{"compound": "FeHf2Mn3", "space_group": "P63/mmc, no. 194", "method": "PET-OMat-S (machine-learned potential)", "mean atomic volume [Å^3/atom]": 13.8}